With rev-vdW-DF2, we obtain for HfCp(NMe2)3 adsorbed on bare NiSi(010), in the setting Pnma, whose b is the shortest axis (adsorbed without dissociation, 0.44/nm²) (remark: the thin slab distorts; the surface is metastable, as it has a lower form) a shortest bond from adsorbate N to surface Si of 1.95 Å.